Computed values

Pd3 Pt2 Sb2 in C2/m, #12
functional: r²SCAN
permittivity at 633 nm (ε1): -3.8
permittivity at 633 nm (ε2): 17